* adsorbate-free Ir(111), band of the bend of CH bonded to two C and Ru (mixed with the C-C stretch of CH bonded to two C and Ru; the 3rd highest in wavenumber of 5 such; 5 modes per cell) at the reacting site after the step Ru(EtCp)2 → C14H17Ru* + H* (Ru(EtCp)2 dissociates at a C-H bond of an ethyl's CH3), 1.0 nm² cell: rev-vdW-DF2 (remark: not checked against measurements; the product may have lower forms) IR intensity per cell with the field normal to the surface 2.9 km/mol
* Pd on one Ti site 2.2 Å below the TiN(100) surface: rev-vdW-DF2 (remark: this method missed its lab check on pure metals; run without spin, though it may be magnetic) ΔE_sub (Pd from Pd(s), Ti to Ti(s)) 5.65 eV, E_seg (vs. equivalent site 4.2 Å deep, negative when this site is preferred) -0.65 eV
* Al(C2H5)I2(ads) → AlI2(ads) + C2H5(ads) on η2-phase CuAl(001), Al/Cu-terminated, Miller indices referred to axes b < c < a: rev-vdW-DF2 r(Al···C) of the scissile bond in the transition structure 2.81 Å, TS imaginary mode frequency with a frozen slab (absolute value) 42 cm⁻¹, total net Bader charge of the adsorbed species in the TS geometry -0.52 e, ZPE correction to the forward barrier -0.03 eV
* gas-phase reaction LaCp3 → LaCp2 + Cp: a collision-limit estimate on ωB97M-V//PBE0-D3(BJ) (remark: not checked against measurements) log10 of an upper bound on the high-pressure rate constant in s⁻¹ at 200 °C -26.1, log10 of an upper bound on the high-pressure rate constant in s⁻¹ at 300 °C -17.8, log10 of an upper bound on the high-pressure rate constant in s⁻¹ at 400 °C -12.0
* solid C18H45B3N6 (SMILES CC(C)N(B1NB(N(C(C)C)C(C)C)NB(N(C(C)C)C(C)C)N1)C(C)C), molecular crystal, space group Cc, 2 formula units per primitive cell: rev-vdW-DF2 (remark: this method missed its lab check on differences between like compounds; probably too high, as the crystal has no thermal expansion or disorder) S_gas − S_solid at 298 K and 1 bar 253 J/(mol K)
* polar orthorhombic (Pca21) Hf0.5Zr0.5O2 with Gd on 12.5% of the cation sites and compensating vacancies on 3.12% of the O sites, (111) film at +2% biaxial strain, one quasi-random Hf14Zr14Gd4O62 cell, uniform polarization reversal with oxygen crossing the cation planes, through Pbcm: DFT-PBEsol (remark: the same calculation in r2SCAN+rVV10 missed its lab check; the polar phase is strongly distorted; real films switch at far lower fields) intrinsic coercive field for forward switching, from the steepest slope of the energy path 21.5 MV/cm, homogeneous-switching coercive field from the path's steepest slope, backward 30.8 MV/cm
* reaction Ru(hfac)2(CO)2(g) + 12 O3(g) + 5 H2(g) → Ru(s) + 6 CO2(g) + 6 CO(g) + 12 O2(g) + 12 HF(g), hfac: hexafluoroacetylacetonate: RPBE//rev-vdW-DF2 (remark: this method missed its lab check, putting depositions too far uphill) reaction energy (electronic) -44.40 eV, ΔG_rxn (200 °C, each gas at 1 bar) -57.73 eV, ΔG_rxn (300 °C, each gas at 1 bar) -60.54 eV, ΔG_rxn (400 °C, each gas at 1 bar) -63.30 eV
* self-supporting (101)-cut sheet of tetragonal anatase (I41/amd) TiO2 made up of 6 layers of cations, 2×1 cell, bare, doped with 1 Be for Ti and 1 O vacancy per 39 Å² cell, dopants in the outermost cation layer: r2SCAN+rVV10 (remark: this method missed its lab check) ΔE_seg(Be) relative to the middle of the film, < 0 if favorable -1.061 eV per Be
* low-k organosilicate glass (SiCOH) with a 1:1 CH3:Si ratio (Si22C22O33H66 supercell), reaction Si-CH3 + H2S → Si-SH + CH4 of one molecule with one Si-CH3 bond, at one 1.84 Å bond picked for a low transition state, with the attacked Si bonded to 3 O and 1 C, and the leaving C to 3 H and 1 Si at angles of 111°, 111° and 112° to the bond, at the transition state: r2SCAN+rVV10 (remark: the glass is a bond-switching model) imaginary frequency (rest of the glass fixed) 414 cm⁻¹, Si···C separation of the attacked centre and the leaving atom 2.16 Å, Si–S_mol distance at the attacked Si 2.66 Å, distance between the attacking molecule's sulfur and the transferring hydrogen 1.91 Å, C(leaving)–H(transferred) distance 1.24 Å
* aqueous In(OH)2(H2O)-NHIn(OH)2(H2O) + OH⁻ reaction (In–N cleavage, InN cluster model), 3 further explicit waters, etchant at 1 mol/L, hydrolysis: PBE0-D3(BJ)/SMD//B3LYP-D4 (remark: this method missed its lab check; the metal has fewer neighbors than in many solids, so may react far more easily than its film; the metal may hold too few waters; ωB97M-V's barriers on metals are below measured ones; forms with a further bridge, which can be much lower, were left out) Gibbs free energy barrier at 25 °C (largest rise from the reactants or any preceding minimum) 62.0 kJ/mol, common logarithm of the transition-state theory (TST) rate per bond per second in 1 molar etchant at 25 °C 1.9
* hafnium carbide (HfC) (Fm-3m, No. 225), Os diffusing by the vacancy mechanism, on Hf's site, paired with a vacancy of Hf: optB86b-vdW on r2SCAN geometries (remark: the same calculation in r2SCAN missed its lab check; a lower path may be missing) Ea for diffusion at constant cv 3.82 eV
* wurtzite ZnO, complex formed by S substituting for O and a vacant Zn site, charge -1, spin 1/2, about Cs symmetry: PBEsol on HSE06 geometries (remark: this charge is never the stable one) net spin magnetization summed over all O sites 0.51 electrons, net spin magnetization summed over all S sites 0.37 electrons, net spin magnetization summed over all Zn sites 0.13 electrons
* β-Si3N4(0001) with 6.0 NH2 and 6.0 NH per nm², band of the N-H stretch of weakly hydrogen-bonded NH bonded to Hf and Si (one mode per cell) at the reacting site after the step N-Hf(NH2)(NEtMe)2* + NH3 → N-Hf(NH2)2(NEtMe)* + HNEtMe (earlier: Hf(NEtMe)4 binds at N-H and loses NEtMe as HNEtMe, then NH3 replaces the grafted group's NEtMe with NH2, releasing HNEtMe), 1.5 nm² cell: r2SCAN+rVV10 (remark: such values missed their lab check in r2SCAN+rVV10; the product may have lower forms) harmonic frequency ω 3522 cm⁻¹, harmonic wavenumber ν̃ of the deuterated analogue (D instead of H) 2574 cm⁻¹
* amorphous Ga-Zn-O with Ga:Zn = 1:1, O atom (bonded to 2 Ga and 2 Zn; 3.82 Å from the defect) at interstitial H (charge -1; as a hydroxyl; nearest metals Zn at 2.2 Å, Zn at 2.5 Å, Ga at 2.7 Å, Ga at 2.8 Å and Ga at 3.0 Å): LAK on r2SCAN geometries (remark: such values missed their lab check; a learned potential made the glass; metals trap two of the electrons) C_Q(¹⁷O) 3.28 MHz
* H interstitial in an amorphous In-Ge mixed oxide (In:Ge = 5:1 by moles of metal), 155-atom sample no. 1: r2SCAN + transition-state theory (remark: a learned potential made the glass; the activation energy is too high, to judge by measurements on In-Ga-Zn oxides) activation energy of diffusion for the defect in the +1 charge state, 100–400 °C 0.79 eV, log10 of the diffusion pre-exponential factor D0 in cm²/s, charge state +1, 100 to 400 °C -2.5
* Pt (Fm-3m, No. 225), isolated 1.13 nm thick (111) slab, 5 atomic layers, with 7.5 N atoms/nm² adsorbed in an ordered layer on the top face: RPBE on rescaled PBEsol geometries (remark: not checked against measurements) adsorption energy per N atom relative to ½ N2 (negative = bound, no ZPE) 1.01 eV
* rhodium silicide (Rh2Si) (Pnma, No. 62), Co2Si-type structure, axes b < a < c, in tension along [100], other stresses relaxed: DFT-PBEsol tensile stress (true) at 15% extension 10.1 GPa, tensile stress (true) at 17.5% extension 11.8 GPa, tensile stress (true) at 20% extension 13.4 GPa, tensile stress (true) at 21.2% extension 13.9 GPa, tensile stress (true) at 22.5% extension 14.1 GPa, tensile stress (true) at 23.2% extension 14.1 GPa
* AlHF2 adsorbed on Al/Ru-terminated RuAl(110): rev-vdW-DF2 minimum adsorbate–surface Al–Ru distance 2.48 Å, shortest adsorbate-surface Al-Al bond length 2.72 Å, minimum adsorbate–surface F–Al distance 1.99 Å, minimum adsorbate–surface H–Ru distance 1.68 Å, maximum Al-F bond length within the adsorbate 1.80 Å, d(Al–H) in the adsorbate 1.93 Å
* β-Ga2O3 (C2/m), Sn on Ga's site next to a vacancy of O, on the Ga site with 6 O neighbours at a mean 2.00 Å and the O site with 4 Ga neighbours at a mean 2.01 Å, net spin 1 μB at charge +2 and 0 μB at charge +1, in a metastable form at charge +2 and +1: DFT-r2SCAN (remark: one charge is never the lowest (negative U); the pair isn't bound at some charges; from an extrapolated curve; such barriers missed their lab check, and real ones can be far lower) classical thermal barrier for electron capture from the 1D configuration-coordinate model, starting charge state +2 0.05 eV
* clean surface of Al2O3 in the amorphous phase, surface Al atom (bonded to 3 O, and to C of the adsorbate; 0.1 Å below the adsorbate-free surface's top heavy atom) beside reacted ZnEt2 (split into C2H5Zn (on O) and C2H5 (on Al)), coverage 0.90 per nm²: r2SCAN ΔSCF on r2SCAN+rVV10 geometries (remark: its lab check passed, but had no case like this; one small patch, and a learned potential made the glass; other products may be lower) aluminum 2p3/2 core-electron binding energy shift (ΔCEBE) from the same level in the substrate -0.93 eV, initial-state contribution to the Al 2p3/2 core-level shift relative to the substrate peak -0.97 eV, final-state component of the Al 2p3/2 CLS (referenced to the substrate line) 0.04 eV
* the reaction MoOCl4* → MoCl4* + O* on Si-terminated Mo3Si(110) precovered with 5.9 CH3 per nm², 1.35 nm² cell: rev-vdW-DF2 (remark: this method missed its lab check on clean surfaces' barriers; the layer rearranges into a higher form than its reference, and a lower one may exist) reaction barrier measured from the adsorbed reactant 0.66 eV, saddle-point energy with respect to the gaseous reactant -1.68 eV, ΔETS relative to the clean surface (gas-phase reference for both) 1.33 eV
* HfO2(001) (monoclinic, clean surface), Si atom (in F3Si; bonded to 3 F, and to O of the surface) of reacted SiF4 (split into F3Si (on Hf and O) and F (on Hf)), coverage 0.95 per nm²: r2SCAN+rVV10 (remark: the surface is metastable, as it has a lower form; other products may be lower) shortest Si–F bond 1.55 Å, largest bonded Si–F distance 1.62 Å, distance from adsorbate Si to the bonded surface O atom 1.59 Å, vertical position with respect to the top non-H surface atom prior to adsorption 1.4 Å
* intermediate in the aqueous cleavage of the Si-Cl bond of Si(SiH3)3-Cl (a cluster model of silicon after a halogen's etch) by OH⁻, 4 further explicit waters, etchant at 1 mol/L, associative path; at this point: adduct: ωB97M-V/SMD//B3LYP-D4 bond order (Wiberg) of the Si–Cl linkage to the departing fragment 0.26, IAO partial charge of the central Si 0.37 e, IAO charge on the leaving Cl -0.70 e, Wiberg bond index of the newly formed Si–O bond 0.49
* the reaction Si2H6* → 2 SiH3* on Ni/Si-terminated NiSi(111) precovered with 1.7 CH2CHCH2 per nm², 1.16 nm² cell: harmonic transition-state theory on RPBE//rev-vdW-DF2 (remark: the saddle has no imaginary mode on a rigid slab; the surface itself rearranges; an earlier saddle may be higher) log10 of the reverse rate coefficient in s⁻¹ per surface site at 300 °C, for unit coverages of the reacting species -4.3, base-10 logarithm of the reaction probability per incident gas molecule at 300 °C, if not blocked by the layer -10.7
* amorphous Si2N2O terminated with 1.7 NH2, 3.4 OH and 3.4 NH groups per nm², etch step (*N)(*O)2Si(NH2) + H2O(g) → (*N)(*O)2Si(OH) + NH3(g) (H2O replacing NH2), at the Si that starts bonded to O at 1.63, O at 1.64, N at 1.71 and N at 1.72 Å, whose 1.71 Å bond breaks, 1.18 nm² cell: HSE06-D3(BJ)//r2SCAN+rVV10 (remark: not checked against measurements; its edge-sharing tetrahedra may be unusually reactive; one patch of a glass that a learned potential made; one site of one small amorphous model; the surface is metastable, as it has a lower form) ΔE (separated reactants → separated products) -0.34 eV, reaction energy ΔEr (free reactants to adsorbed products, desorption excluded) -0.90 eV, energy required to desorb the volatile reaction product 0.56 eV
* amorphous In-Zn-O with In:Zn = 2:1, In atom (bonded to 5 O at 2.02 to 2.19 Å), defect-free, quenched sample 6: DFT-r2SCAN (remark: such values missed their lab check, which had only other elements; a learned potential made the glass; the sign means little, as η is near 1) C_Q (e²qQ/h) of ¹¹⁵In 187 MHz, EFG tensor asymmetry 0.92
* amorphous In-Ga-Zn oxide (In:Ga:Zn = 1:4:1), Ga atom (with a share of the trapped electrons; neighbours O at 1.93, 1.93 and 1.94 Å; nearest metal Zn at 2.47 Å; 1.46 Å from the defect) at an O vacancy (charge 0; the missing O was bonded to 2 Ga and 1 Zn; nearest metals Zn at 1.3 Å, Ga at 1.5 Å, Ga at 2.9 Å, Ga at 3.2 Å and Ga at 3.3 Å): DFT-r2SCAN (remark: a learned potential made the glass) s-electron gain inside the atomic sphere vs. the same atom with no defect 0.11
* gallium aluminum arsenide (Ga7AlAs8) (F-43m, No. 216), Ir substituting for Al, an ordered alloy: DFT-HSE06 Ir–As nearest-neighbour bond length for charge -1 2.36 Å, Ir displacement from the ideal lattice site, charge state -1 0.15 Å
* hafnium zirconium oxide (HfZrO4) (Pc, No. 7), complex formed by Al substituting for Zr and Sc substituting for Hf, polar orthorhombic phase, Hf and Zr in alternate (001) planes, charge -1, spin 1/2, about C1 symmetry, nucleus: Al with 6 O at 1.92 to 2.00 Å, part of the defect, 1.94 Å from the atom with the most spin: r2SCAN on HSE06 geometries (remark: this charge is never the stable one; the isotropic part lacks core polarization) a_iso(²⁷Al) -25.2 MHz, ²⁷Al anisotropic hyperfine constant b (A∥ = a + 2b) 0.84 MHz
* gaseous NbF4(OiPr), name: tetrafluoro(isopropoxo)niobium: binary-encounter-Bethe (BEB) theory on Hartree-Fock orbitals with an ωB97M-V threshold (remark: not checked against measurements) Maxwellian-averaged ionization rate coefficient at an electron temperature of 2 eV 6.1e-17 m³/s, Maxwellian-averaged ionization rate coefficient at an electron temperature of 3 eV 8.5e-16 m³/s, Maxwellian-averaged ionization rate coefficient at an electron temperature of 5 eV 8.8e-15 m³/s, Maxwellian-averaged ionization rate coefficient at an electron temperature of 10 eV 6.7e-14 m³/s
* fragmentation of adsorbed CH2NH2 into CH2 and NH2 adspecies on Al-terminated Ni2Al3(10-11): RPBE//rev-vdW-DF2 reaction barrier measured from the adsorbed reactant 1.36 eV
* reaction SiH3Cl* → SiH3* + Cl* on Si-terminated IrSi(011) (axes b < a < c) precovered with 7.6 Si per nm², 1.57 nm² cell: harmonic transition-state theory on optB88-vdW//rev-vdW-DF2 (remark: the same calculation in rev-vdW-DF2 missed its lab check on clean surfaces' barriers; the surface itself rearranges) log10 of the reverse rate coefficient in s⁻¹ per surface site at 300 °C, for unit coverages of the reacting species -0.6